Simulation summary

TaNbO5 [Pmc2_1] by SevenNet-0+D3(BJ) (machine-learned potential) (remark: doubtful: it relaxed to a cell whose proportions differ from the given one's by over 8%) => formation energy -2.61 eV per atom